## wurtzite AlN, platinum atom occupying an aluminum lattice site (PtAl), charge -2, spin 1/2, about C1 symmetry, nucleus: N with 3 Al at 1.81 to 1.85 Å and 1 Pt at 2.17 Å, 2.17 Å from the atom with the most spin
HSE results
p-projected spin magnetization within the atom's PAW sphere: 0.062 electrons

## corundum (Al2O3), vacancy–yttrium defect pair (VO–YAl), charge -1, spin 1/2, about C1 symmetry, nucleus: O with 4 Al at 1.84 to 2.05 Å, 2.99 Å from the atom with the most spin
HSE results
p-projected spin magnetization within the atom's PAW sphere: 0.021 electrons

## HfO2 (space group Pca21), Zr on Hf's site next to a vacancy of O, charge -1, spin 1/2, on the O site with 4 Hf at a mean 2.18 Å, about C1 symmetry, nucleus: O with 2 Hf at 2.01 to 2.08 Å and 1 Zr at 2.21 Å, 2.21 Å from the atom with the most spin
HSE results
remark: the electron may be partly the host's own
p-projected spin magnetization within the atom's PAW sphere: 0.014 electrons

## beta-Ga2O3 (space group C2/m), N on O's site next to interstitial Ga, charge +1, spin 1/2, on the O site with 3 Ga at a mean 1.87 Å, about Cs symmetry, nucleus: O with 4 Ga at 1.89 to 2.18 Å, 3.06 Å from the atom with the most spin
HSE results
remark: this charge is never the stable one
p-projected spin magnetization within the atom's PAW sphere: 0.041 electrons

## baddeleyite (ZrO2), scandium atom occupying a zirconium lattice site (ScZr), charge +1, spin 1, about C1 symmetry, nucleus: O with 3 Zr at 2.04 to 2.23 Å, 2.65 Å from the atom with the most spin
HSE results
remark: a lower, rearranged state exists
p-projected spin magnetization within the atom's PAW sphere: 0.067 electrons